First-principles data

TaNb3P4 [C2] / r²SCAN / E_form -1.08 eV per atom
NbPCl [P-6m2] / r²SCAN (remark: doubtful: it includes the strain energy of another functional's geometry) / E_form -0.56 eV per atom
Zn3HgSSe2Te [#6] / PET-OMAD-S (machine-learned potential) / E_form -0.47 eV per atom
Sc2YGa3N6 [#8] / PBE / E_form -0.82 eV per atom
LaNi3B2 [#191] / MACE-MPA-0 (machine-learned potential) / E_form -0.37 eV per atom
Ba2Mn2Sb3Bi [I4mm] / PBE / E_form -0.48 eV per atom
In2GaN3 [#156] / PBEsol+D3(BJ) (remark: doubtful: it includes the strain energy of another functional's geometry) / E_form -0.17 eV per atom
HfNb2N3 [#139] / MACE-MPA-0 (machine-learned potential) / E_form -1.29 eV per atom
Cs2Cd2I3Br3 [#166] / PBEsol / E_form -1.23 eV per atom
TaPtTe4 [#10] / r²SCAN+rVV10 (remark: doubtful: it includes the strain energy of another functional's geometry) / E_form -0.27 eV per atom
Ag6Cr2GeF18 [#150] / PBE+U / E_form -2.13 eV per atom
Sc3Co2PtSn3 [#189] / PBE / E_form -0.62 eV per atom